Simulation summary

## ordered Zr₀.₅Ti₀.₅Si(100) surface (space group No. 31), film thickness 5.6 Å
r²SCAN results
mean density of states in a window of roughly ±0.2 eV centred on EF: 0.456 states/eV per atom

## NiAs-type CrTe
PBEsol results
mean density of states in a window of roughly ±0.2 eV centred on EF: 0.728 states/eV per atom
spin polarisation in the vicinity of the Fermi level: 38.77 %
maximum spin magnetic moment on a single atom: 3.023 μB
experiment: ordered moment 2.45 μB (NiAs type, for Cr)

## Ru, (0001)-oriented slab, about 8 Å thick, with iron in place of the outermost ruthenium
vdW-DF-cx results
mean density of states in a window of roughly ±0.2 eV centred on EF: 1.337 states/eV per atom
spin polarisation in the vicinity of the Fermi level: -36.20 %
maximum spin magnetic moment on a single atom: 2.424 μB

## PdTiSi₂(100) surface (space group No. 31), film thickness 5.9 Å
LDA results
mean density of states in a window of roughly ±0.2 eV centred on EF: 0.670 states/eV per atom

## ordered Hf₀.₅Ti₀.₅Ge (space group No. 38)
PBEsol results
mean density of states in a window of roughly ±0.2 eV centred on EF: 0.454 states/eV per atom
average vF: 4.075 10⁵ m/s

## CuO (space group P42/mmc), (101) surface, 5.0 Å film
r²SCAN results
mean density of states in a window of roughly ±0.2 eV centred on EF: 0.584 states/eV per atom

## FeNi, (001)-oriented slab, t_film ≈ 9 Å, surface ∥ parent {10-10}_hex, Ru replacing the outermost Fe
r²SCAN results
mean density of states in a window of roughly ±0.2 eV centred on EF: 0.760 states/eV per atom
spin polarisation in the vicinity of the Fermi level: -33.34 %
maximum spin magnetic moment on a single atom: 2.922 μB

## BaFe2S4 (space group I4/m), (100) surface, 3.6 Å film
RPBE results
remark: doubtful
mean density of states in a window of roughly ±0.2 eV centred on EF: 1.352 states/eV per atom